Bᵢ in W (Pm-3n) (most stable position, B coordination: 7 W) was studied in r2SCAN meta-GGA, where its B Bader charge equals -1.00 e and its QTAIM atomic basin volume of B equals 8.5 Å^3.